{"compound": "Sc3Mg2Tc", "space_group": "P-3m1", "system": "spin-orbit: if heavy", "method": "phonons alone in r2SCAN, at 300 K", "phonon-limited resistivity at 300 K [μΩ cm]": 44.52, "mean free path of electrons at 300 K in r2SCAN, with any correction for spin-orbit coupling [nm]": 4.8}
{"compound": "Sc2AsSe", "space_group": "R-3m, rhombohedral", "system": "spin-orbit: if heavy", "method": "phonons alone in r2SCAN, at 300 K", "phonon-limited resistivity at 300 K [μΩ cm]": 18.94, "mean free path of electrons at 300 K in r2SCAN, with any correction for spin-orbit coupling [nm]": 8.2}
{"compound": "ScHfMo4", "space_group": "F-43m, cubic", "system": "spin-orbit: if heavy", "method": "the Boltzmann equation for a metal (on r2SCAN's electron-phonon coupling, with PBEsol's spin-orbit correction)", "phonon-limited resistivity at 300 K [μΩ cm]": 18.72, "phonon-limited resistivity at 300 K along the best direction in r2SCAN, with any correction for spin-orbit coupling [μΩ cm]": 18.72, "ratio of the highest to the lowest resistivity by direction in r2SCAN, with any correction for spin-orbit coupling": 1.00, "mean free path of electrons at 300 K in r2SCAN, with any correction for spin-orbit coupling [nm]": 6.1, "Drude lifetime of the electrons at 300 K in r2SCAN, with any correction for spin-orbit coupling [fs]": 10.3, "resistivity at 300 K of a square wire 8 nm wide in r2SCAN, with any correction for spin-orbit coupling [μΩ cm]": 32.2}
{"compound": "FeCo4Al", "space_group": "P3m1, trigonal", "method": "phonons alone in PBEsol, with the spins held in order, at 300 K", "phonon-limited resistivity at 300 K [μΩ cm]": 7.13, "phonon-limited mean free path of electrons at 300 K [nm]": 20.7}
{"compound": "Ti4SiC2", "space_group": "P63/mmc", "system": "spin-orbit: if heavy", "method": "phonons alone in r2SCAN, at 300 K", "phonon-limited resistivity at 300 K [μΩ cm]": 36.97, "mean free path of electrons at 300 K in r2SCAN, with any correction for spin-orbit coupling [nm]": 5.1}
{"compound": "Sc2TiN3", "space_group": "Immm, orthorhombic", "system": "spin-orbit: if heavy", "method": "phonons alone in r2SCAN, at 300 K", "phonon-limited resistivity at 300 K [μΩ cm]": 17.35, "mean free path of electrons at 300 K in r2SCAN, with any correction for spin-orbit coupling [nm]": 8.0}
{"compound": "Ti4BN2", "space_group": "Cmcm", "system": "spin-orbit: if heavy", "method": "phonons alone in r2SCAN, at 300 K", "phonon-limited resistivity at 300 K [μΩ cm]": 35.12, "mean free path of electrons at 300 K in r2SCAN, with any correction for spin-orbit coupling [nm]": 5.1}
{"compound": "Fe6Ga2B", "space_group": "Fm-3m, cubic", "method": "phonons alone in PBEsol, with the spins held in order, at 300 K", "phonon-limited resistivity at 300 K [μΩ cm]": 37.82}
{"compound": "Ni2AlGe3", "space_group": "P-4m2, tetragonal", "system": "spin-orbit: if heavy", "method": "phonons alone in r2SCAN, at 300 K", "phonon-limited resistivity at 300 K [μΩ cm]": 11.59, "mean free path of electrons at 300 K [nm]": 12.2}
{"compound": "Ca2Rh3P", "space_group": "P4132, cubic", "system": "spin-orbit: if heavy", "method": "phonons alone in r2SCAN, at 300 K", "phonon-limited resistivity at 300 K [μΩ cm]": 57.25, "mean free path of electrons at 300 K in r2SCAN, with any correction for spin-orbit coupling [nm]": 5.5}
{"compound": "Ti5Ge2C3", "space_group": "R-3m, rhombohedral", "system": "spin-orbit: if heavy", "method": "phonons alone in r2SCAN, at 300 K", "phonon-limited resistivity at 300 K [μΩ cm]": 17.70, "mean free path of electrons at 300 K [nm]": 10.5}
{"compound": "Cu8Be", "space_group": "I4/mmm, tetragonal", "system": "spin-orbit: if heavy", "method": "phonons alone in r2SCAN, at 300 K", "phonon-limited resistivity at 300 K [μΩ cm]": 3.11, "mean free path of electrons at 300 K in r2SCAN, with any correction for spin-orbit coupling [nm]": 27.2}
{"compound": "Fe2Co3Ge", "space_group": "P-3m1, trigonal", "method": "phonons alone in PBEsol, with the spins held in order, at 300 K", "phonon-limited resistivity at 300 K [μΩ cm]": 7.93, "phonon-limited mean free path of electrons at 300 K [nm]": 20.4}
{"compound": "Sc5Se4S", "space_group": "R-3m, rhombohedral", "system": "spin-orbit: if heavy", "method": "phonons alone in r2SCAN, at 300 K", "phonon-limited resistivity at 300 K [μΩ cm]": 64.52, "mean free path of electrons at 300 K in r2SCAN, with any correction for spin-orbit coupling [nm]": 2.1}
{"compound": "MgSc2S3", "space_group": "I4/mmm, tetragonal", "system": "spin-orbit: if heavy", "method": "phonons alone in r2SCAN, at 300 K", "phonon-limited resistivity at 300 K [μΩ cm]": 42.00, "mean free path of electrons at 300 K in r2SCAN, with any correction for spin-orbit coupling [nm]": 4.1}
{"compound": "V2AlC MAX phase", "space_group": "P63/mmc", "system": "spin-orbit: if heavy", "method": "phonons alone in r2SCAN, at 300 K", "phonon-limited resistivity at 300 K [μΩ cm]": 18.59, "mean free path of electrons at 300 K in r2SCAN, with any correction for spin-orbit coupling [nm]": 7.0, "lab value": "resistivity = 25 μΩ cm (211 MAX phase, 300 K)"}
{"compound": "Mg2ZnAl3", "space_group": "P63/mmc, hexagonal", "system": "spin-orbit: if heavy", "method": "phonons alone in r2SCAN, at 300 K", "phonon-limited resistivity at 300 K [μΩ cm]": 10.78, "mean free path of electrons at 300 K in r2SCAN, with any correction for spin-orbit coupling [nm]": 10.0}
{"compound": "Ba2Au3Zn", "space_group": "Imm2, orthorhombic", "system": "spin-orbit: if heavy", "method": "the Boltzmann equation for a metal (on r2SCAN's electron-phonon coupling, with PBEsol's spin-orbit correction)", "phonon-limited resistivity at 300 K [μΩ cm]": 36.46, "phonon-limited resistivity at 300 K along the best direction in r2SCAN, with any correction for spin-orbit coupling [μΩ cm]": 30.86, "ratio of the highest to the lowest resistivity by direction in r2SCAN, with any correction for spin-orbit coupling": 1.76, "mean free path of electrons at 300 K in r2SCAN, with any correction for spin-orbit coupling [nm]": 5.8, "Drude lifetime of the electrons at 300 K in r2SCAN, with any correction for spin-orbit coupling [fs]": 8.6, "resistivity at 300 K of a square wire 8 nm wide in r2SCAN, with any correction for spin-orbit coupling [μΩ cm]": 41.8}
{"compound": "Ba2Au3Si", "space_group": "Imm2, orthorhombic", "system": "spin-orbit: if heavy", "method": "the Boltzmann equation for a metal (on r2SCAN's electron-phonon coupling, with PBEsol's spin-orbit correction)", "phonon-limited resistivity at 300 K [μΩ cm]": 67.87, "phonon-limited resistivity at 300 K along the best direction in r2SCAN, with any correction for spin-orbit coupling [μΩ cm]": 36.81, "ratio of the highest to the lowest resistivity by direction in r2SCAN, with any correction for spin-orbit coupling": 12.39, "mean free path of electrons at 300 K in r2SCAN, with any correction for spin-orbit coupling [nm]": 5.2, "Drude lifetime of the electrons at 300 K in r2SCAN, with any correction for spin-orbit coupling [fs]": 9.9, "resistivity at 300 K of a square wire 8 nm wide in r2SCAN, with any correction for spin-orbit coupling [μΩ cm]": 49.5}
{"compound": "CoCuAl3", "space_group": "P3m1", "system": "spin-orbit: if heavy", "method": "phonons alone in r2SCAN, at 300 K", "phonon-limited resistivity at 300 K [μΩ cm]": 6.63, "mean free path of electrons at 300 K in r2SCAN, with any correction for spin-orbit coupling [nm]": 25.4}
{"compound": "Ti2Ni3Cu3", "space_group": "Pmm2, orthorhombic", "system": "spin-orbit: if heavy", "method": "phonons alone in r2SCAN, at 300 K", "phonon-limited resistivity at 300 K [μΩ cm]": 19.00, "mean free path of electrons at 300 K in r2SCAN, with any correction for spin-orbit coupling [nm]": 8.2}
{"compound": "Li2AgGa", "space_group": "F-43m, cubic", "system": "spin-orbit: if heavy", "method": "phonons alone in r2SCAN, at 300 K", "phonon-limited resistivity at 300 K [μΩ cm]": 8.15, "mean free path of electrons at 300 K in r2SCAN, with any correction for spin-orbit coupling [nm]": 11.4}
{"compound": "Nb4GaC2", "space_group": "P63/mmc, hexagonal", "system": "spin-orbit: if heavy", "method": "phonons alone in r2SCAN, at 300 K", "phonon-limited resistivity at 300 K [μΩ cm]": 20.89, "mean free path of electrons at 300 K in r2SCAN, with any correction for spin-orbit coupling [nm]": 11.6}
{"compound": "Pt3Cu4Zn", "space_group": "Pmmm, orthorhombic", "system": "spin-orbit: if heavy", "method": "the Boltzmann equation for a metal (on r2SCAN's electron-phonon coupling, with PBEsol's spin-orbit correction)", "phonon-limited resistivity at 300 K [μΩ cm]": 6.83, "phonon-limited resistivity at 300 K along the best direction in r2SCAN, with any correction for spin-orbit coupling [μΩ cm]": 5.96, "ratio of the highest to the lowest resistivity by direction in r2SCAN, with any correction for spin-orbit coupling": 1.39, "mean free path of electrons at 300 K in r2SCAN, with any correction for spin-orbit coupling [nm]": 17.7, "Drude lifetime of the electrons at 300 K in r2SCAN, with any correction for spin-orbit coupling [fs]": 23.5, "resistivity at 300 K of a square wire 8 nm wide in r2SCAN, with any correction for spin-orbit coupling [μΩ cm]": 19.0}